Calculated properties

compound; symmetry; case; functional; remark; result
Pd2Si; P-62m; Ir interstitial; optB86b-vdW on r2SCAN geometries; "not checked against measurements; it pushes an atom of Pd off its site"; E_sol(Ir) vs. bulk Ir 0.71 eV
aluminum-doped GaP (F-43m) with a dopant concentration of 7.7×10²⁰ atoms/cm³ (3.12% of the gallium replaced); -; periodic array of neutral dopants, at the undoped r2SCAN lattice, no spin-orbit coupling; TASK on r2SCAN geometries; not checked against measurements; "L-valley offset from the conduction band edge in the undoped material 0.232 eV; doping-induced shift of the L valley relative to the conduction band edge 0.023 eV; height of the zone-center valley above the bottom of the conduction band in the pure host 0.797 eV; Γ-valley energy relative to the conduction band edge (doped minus undoped) 0.086 eV"
a-In–Ga–Zn–O with cation ratio In:Ga:Zn = 1:2:1; -; "O atom (bonded to 2 In, 1 Ga and 1 Zn; 3.54 Å from the defect) at interstitial H (charge -1; as H on metal; nearest metals Ga at 1.6 Å, Ga at 2.7 Å, Zn at 2.7 Å, Zn at 3.0 Å and Zn at 3.3 Å)"; r2SCAN; "not checked against measurements; a learned potential made the glass; usually not the lowest form at this charge; without the cell's charged background, about 0.2 eV higher per unit of positive charge; with the core hole its sign may differ"; "initial-state contribution to the O 1s binding energy shift from the average over O atoms in the defect-free film -0.23 eV; initial-state O 1s core-level binding energy shift relative to the same atom in the defect-free structure -0.10 eV"
bare Ta(110); -; reaction B2H6 → H* + B2H5* (dissociative adsorption), 1.23 nm² cell; r2SCAN+rVV10; "not checked against measurements; other bonds change too"; overall reaction energy, from the separated reactants to the product -5.25 eV
InAl3As4; P-43m; Zr atom occupying an Al lattice site, an ordered alloy, with the pure elements as reservoirs; r2SCAN with HSE06 band edges; not checked against measurements; "ΔH_f (E_F = E_VBM + E_g/2) 0.61 eV; preferred defect charge q with the electron chemical potential at mid-gap 1 e"
unsupported (101) nanosheet comprising 5 cationic layers of t-Hf0.5Zr0.5O2 (P42/nmc); -; indexed on a 3.6 × 3.6 × 5.2 Å cell, Hf and Zr in alternate planes, with 4 HF taken up on each face per 45 Å² cell; LDA on r2SCAN+rVV10 geometries; "not checked against measurements; it may have no barrier to the lower form; sensitive to the arrangement of H; only metastable"; magnitude of the vacuum potential step across the slab 0.21 eV
the reaction Al(CH3)2Cl* → Al(CH3)Cl* + CH3* on Al-terminated γ-TiAl(110) precovered with 8.8 CH3 per nm²; -; 1.37 nm² cell; r2SCAN+rVV10//rev-vdW-DF2; "the same calculation in rev-vdW-DF2 missed its lab check on clean surfaces' barriers; the layer has a lower arrangement that the search missed; the barrier may be too high, as the path starts above the reactants' lowest state; the saddle has no imaginary mode on a rigid slab; the surface itself rearranges; counts from the reactant's rearranged layer; the top may be too high, as its layer is in a higher form than the reactant's; the search may have missed a lower arrangement of the layer; may include a further rebuilding of the surface; the layer is metastable; any barrier to entering the layer is left out; DFT didn't follow the whole path; the slab's lower magnetic state isn't used"; transition-state energy referenced to the vapor-phase reactant -0.13 eV
polar orthorhombic (Pca21) ZrO2 with Mg on 3.12% of the cation sites and Mo on 3.12% of the cation sites; -; stress-free, one quasi-random Zr30MgMoO64 cell, uniform polarization reversal with oxygen crossing the cation planes, through Pbcm; LDA; "the same calculation in r2SCAN+rVV10 missed its lab check; real films switch at far lower fields"; "homogeneous-switching coercive field from the path's steepest slope, forward 14.2 MV/cm; intrinsic coercive field from max. dE/dP along the path, backward switching 14.3 MV/cm"
Ge(111) surface with every top-layer Ge atom singly H-terminated; -; "reaction Ge-H* + Si2Cl6 → Ge-Si(SiCl3)Cl2* + HCl (ligand exchange on a hydrogen-ended surface; SiCl3 = trichlorosilyl), 1.25 nm² cell"; r2SCAN+rVV10; -; r(Si-Ge), bond formed, in the product geometry 2.41 Å
atomic N coadsorbed with 3.6 preadsorbed PF3 per nm² on Mo(110); -; 1.12 nm² cell; optB88-vdW//rev-vdW-DF2; the same calculation in rev-vdW-DF2 missed its lab check on clean surfaces; "formation energy referenced to gas-phase NH3 and H2 -1.01 eV; adsorption energy relative to that on the clean surface (positive = destabilized) 0.00 eV"
tetragonal ZrO2 (P42/nmc) in which aluminum takes 6.25% of the metal sites by successively filling neighboring metal planes normal to the polar phase's c axis and is compensated by vacancies at 1.56% of the oxygen positions; -; stress-free, Zr30Al2O63 cell; r2SCAN+rVV10; -; V per cation 33.26 Å3
reaction Ru(EtCp)(dmpd)* → Ru(cyclo[C(CH2CH3)CCHCHCH])(dmpd)* + H* on Ru(10-15) precovered with 5.9 CO per nm²; -; 1.69 nm² cell, dmpd: 2,4-dimethylpentadienyl; harmonic transition-state theory on optB88-vdW//rev-vdW-DF2; "the same calculation in rev-vdW-DF2 missed its lab check on clean surfaces' barriers; the barrier may be too high, as the path starts above the reactants' lowest state; may be too fast, as any rise to the separated fragments isn't counted"; "log10 k_f(200 °C) in s⁻¹ -3.3; log10 k_f(300 °C) in s⁻¹ -0.3; log10 k_f(400 °C) in s⁻¹ 1.9"
Si(110), with one H on each top Si atom; -; etch step (*Si)(*SiH)2Si• + PF5(g) → (*Si)(*SiH)2SiF + PF4(g) (the dangling bond taking F from PF5), 1.25 nm² cell; r2SCAN+rVV10; -; "Δμ_z per cell (TS − initial surface, z pointing out of the surface) -0.39 e Å; Hirshfeld charge on the reacting Si atom at the transition state 0.10 e; Hirshfeld charge on the reacting P atom at the transition state 0.50 e; Hirshfeld charge on the reacting F atom at the transition state -0.11 e; shift in the out-of-plane dipole per cell relative to the pre-step surface (positive toward vacuum, after reaction and loss of any volatile product) -0.09 e Å"
atomic F adsorbed on the Al-terminated (110) surface of D0₂₃ ZrAl3; -; 1.47 nm² cell; rev-vdW-DF2; "not checked against measurements; lies above a mixture of thinner and denser layers in rev-vdW-DF2"; "average formation energy per adsorbate at a coverage of 4.1 nm⁻², relative to gas-phase F2 -4.43 eV; average formation energy per adsorbate at a coverage of 6.1 nm⁻², relative to gas-phase F2 -4.39 eV"
amorphous GaZnO_x (Ga/Zn = 2/1); -; "O atom (bonded to 2 Ga and 1 Zn; 3.80 Å from the defect) at an O vacancy with two H 3.4 and 5.8 Å away (charge +2; as one H on metal and a hydroxyl; the missing O was bonded to 2 Ga and 1 Zn; the metals nearest to the vacant site are Ga at 1.7 Å, Ga at 2.0 Å, Zn at 2.2 Å, Ga at 3.3 Å and Zn at 3.4 Å)"; LAK on r2SCAN geometries; "such values missed their lab check; a learned potential made the glass; includes a lasting rearrangement of the glass"; NQCC C_Q for ¹⁷O 5.33 MHz
monoclinic ZrO2; -; Nb–H complex (Nb(Zr)–H(i)), charge -1, spin 1/2, about C1 symmetry, nucleus: O with 2 Zr at 2.02 to 2.10 Å, 1 Nb at 2.10 Å and 1 H at 2.13 Å, 2.1 Å from the atom with the most spin; PBEsol on HSE06 geometries; -; "isotropic hyperfine interaction with the oxygen-17 nucleus 2.80 MHz; ¹⁷O dipolar hyperfine coupling T (A∥ = a_iso + 2T) -3.10 MHz; electric quadrupole interaction constant eQV_zz/h of O-17 -1.87 MHz; local spin population from Voronoi analysis 0.033 electrons"
[Mn(C6H5O7)(H2O)3](aq); -; "octahedral, quintet, ligand bound by 1 alcohol O and 2 carboxyl O, protonated at carboxyl O; ligand, in any protonation state: citrate"; B3LYP-D4/C-PCM with no outer waters; -; largest harmonic wavenumber 3825 cm^-1
tetragonal BaTiO3; P4mm; Ag atom occupying a Ti lattice site; G₀W₀@r2SCAN + r2SCAN relaxation energies; "the perfect host is probably unstable at 0 K; less sure for a partly filled d or f shell; a charge may not be stable; the host's gap is unsure; not converged with the cell's size; not checked against measurements"; "(+/0) level relative to the valence band maximum 0.44 eV; (0/-) level relative to the valence band maximum 0.43 eV"
borosilicate glass with four B to 15 Si (modelled as Si30B8O72); -; one He atom; transition-state theory on rev-vdW-DF2 on r2SCAN+rVV10 geometries; "not checked against measurements; the glass is a bond-switching model; uncertain by an order of magnitude or more; a real film may be far more permeable"; "log10 permeability in mol/(m s Pa) at 25 °C (dilute-gas limit, median of 5 cells) -17.4; log10 permeability in mol/(m s Pa) at 200 °C (dilute-gas limit, median of 5 cells) -15.7; log10 permeability in mol/(m s Pa) at 400 °C (dilute-gas limit, median of 5 cells) -14.9; log10 permeability in mol/(m s Pa) at 900 °C (dilute-gas limit, median of 5 cells) -14.0"
amorphous Al2O3 film on amorphous SiO2; -; "added O atom (bonded to 1 Si at 1.61 Å and 1 Al at 1.75 Å with an angle of 133°; 0.4 Å into the amorphous SiO2 from the interface) at interstitial O (charge 0; 0.4 Å into the amorphous SiO2 from the interface) in a stack"; HSE06 ΔSCF; "atoms' shifts narrowly missed their lab check; one small model of the interface; includes a wider rearrangement of the stack; atoms move off their sites; a lower structure may be missing; includes this model's interface dipole"; ΔE_B(O 1s) referenced to the average line position inside the a-Al2O3 layer without the defect -0.26 eV
2H-MoS2; P63/mmc; C–vacancy complex (C(S)–V(S)), 2H polytype, at the measured lattice, charge -1, Cs but nearly C3v symmetry; PBEsol; -; average C–Mo bond length over 3 bonds to the defect C 1.965 Å
V; Im-3m; F interstitial, most stable site, F next to 6 V; r2SCAN; run without spin, though r2SCAN would give the crystal moments; "partial charge on fluorine from Bader analysis -0.87 e; fluorine atomic volume V from Bader partitioning 7.8 Å3"
Si0.5Ge0.5 (100) (2×1) dimer-reconstructed surface, one H per dimer atom, partly Cl-substituted (4.9 Cl/nm² in place of H); -; recoil ejection of SiCl from the surface, kick along the outward normal to the group SiCl as a whole, which has 3 Si-Ge bonds to the surface and whose Si lies 2.03 Å below the highest atom, 1.22 nm² cell at 0 K; RPBE on r2SCAN geometries; not checked against measurements; E_removal (neutral SiCl to infinite separation, unrelaxed) 4.83 eV
hydroxyl-terminated α-Al2O3(0001), 15.3 bridging OH per nm²; -; "reaction O-H* + O-TaCl4* → (O)2TaCl3* + HCl (later ligand exchange; following O-H* + TaCl5 → O-TaCl4* + HCl; the grafted Ta is bonded to one O and two OH of the surface), 1.37 nm² cell"; HSE06-D3(BJ)//r2SCAN+rVV10; not checked against measurements; "reaction energy to the separated products 0.79 eV; best-site reaction energy, products separated 0.60 eV; reaction energy to the adsorbed products, before desorption 0.37 eV; energy needed to release the adsorbed product into the gas phase 0.42 eV"
α-AlF3(01-12) at its fivefold site; -; "ligand transfer F* + AlCl(CH3)2 → Cl* + AlF(CH3)2, which hands Cl to a top Al atom (originally bonded to 5 F; already with 1 Cl in place of as many F), 1.92 nm² cell"; r2SCAN+rVV10; "not checked against measurements; other bonds change too; the ligand ends on another atom"; energy of the separated products relative to the most strongly bound state found 2.90 eV
amorphous InZnO_x (In/Zn = 1/3); -; "O atom (bonded to 1 In and 3 Zn; 2.81 Å from the defect) at interstitial H (charge -1; as a hydroxyl; nearest metals In at 2.6 Å, Zn at 2.7 Å, In at 2.7 Å, Zn at 2.9 Å and Zn at 2.9 Å)"; r2SCAN; "not checked against measurements; a learned potential made the glass; it may ionize in a larger cell; metals trap two of the electrons, and in HSE06 such forms are almost never as stable as charge +1; includes a lasting rearrangement of the glass; without the cell's charged background, about 0.2 eV higher per unit of positive charge; with the core hole its sign may differ"; "initial-state contribution to the O 1s binding energy shift from the average over O atoms in the defect-free film -0.46 eV; initial-state O 1s core-level binding energy shift relative to the same atom in the defect-free structure -0.07 eV"
a-In–Ga–Zn–O with cation ratio In:Ga:Zn = 5:1:6; -; O atom (bonded to 3 In at 2.09 to 2.13 Å), defect-free, quenched sample 6; r2SCAN; "such values missed their lab check; a learned potential made the glass"; "NQCC C_Q for ¹⁷O 4.21 MHz; η_Q 0.66"
ScAl; Pm-3m; unsupported nanowire of diameter 0.58 nm with its axis along [111], made, 8 atoms per repeat, as Al4Sc4; RPBE on rescaled r2SCAN geometries; partly reconstructed from the ideal cut; Fermi-level DOS per atom 0.737 states/(eV atom)
CuI; F-43m; in tension along [111], other stresses relaxed; r2SCAN; -; "length of the most stretched Cu–I bond at 0% tensile strain 2.604 Å; length of the most stretched Cu–I bond at 1% tensile strain 2.610 Å; length of the most stretched Cu–I bond at 2.5% tensile strain 2.619 Å; length of the most stretched Cu–I bond at 5% tensile strain 2.639 Å; length of the most stretched Cu–I bond at 7.5% tensile strain 2.667 Å; length of the most stretched Cu–I bond at 10% tensile strain 2.698 Å"
adsorbate-free rutile SnO2(110); -; recoil ejection of Sn from the surface, kick along the outward normal to the Sn atom, which has 5 Sn-O bonds to the surface and lies 1.59 Å below the highest atom, 1.29 nm² cell at 0 K, one trajectory after a recoil of 16.08 eV; r2SCAN molecular dynamics; -; "rise in potential energy 89.61 fs into the simulation 10.74 eV; rise in potential energy 110.61 fs into the simulation 12.01 eV; rise in potential energy 134.61 fs into the simulation 12.65 eV"
MgZnO2 (Pmc21) with Zr on 12.5% of the Mg sites (2.6×10²¹ cm⁻³); -; ordered alloy, periodic array of neutral dopants, at the undoped r2SCAN lattice, site symmetry m, no spin-orbit coupling; TASK on r2SCAN geometries; "not checked against measurements; the host is distorted throughout the cell; another form is close in energy, and other methods may prefer it"; "calculated second in-gap impurity band from the bottom, centroid E − E_VBM 3.46 eV; calculated onset of the second-lowest impurity band in the band gap above the VBM 2.95 eV; calculated E_top of the second-lowest in-gap impurity band − E_VBM 3.63 eV; occupation of the second-lowest in-gap impurity band 100 %; percentage of the second-lowest gap impurity band residing on the Zr atom 13 %; percentage of the second-lowest in-gap impurity band on the neighbors of Zr 17 %"
gas-phase dissociative electron attachment e⁻ + PMe2(NiPr2) → PMe2 + NiPr2⁻; -; -; r2SCAN-D4//ωB97X-D3(BJ); not checked against measurements; 0 K thermochemical threshold energy 1.90 eV